Simulation summary

| crystal | space group | case | theory | remark | substitution energy E_sub [eV] |
|---|---|---|---|---|---|
| Y2Pd3ZnSi4 | P-4m2 | Ag substituting for Pd (4-fold site), 1 in 12 | r²SCAN | - | 1.48 |
| Cu1 In5 | I4/mcm, No. 140 | Fe_Cu defect, 1 in 4 | rMS-RPBEl | doubtful: it includes the strain energy of another functional's geometry | 0.30 |
| Hf5Si3 | P63/mcm | Sb substituting for Hf (15-fold site), 1 in 20 | OFR2 | doubtful: it includes the strain energy of another functional's geometry | 2.97 |
| Ni3 Ta1 | Pm-3n, No. 223 | Nb_Ta defect, 1 in 8 | PBEsol | - | 0.21 |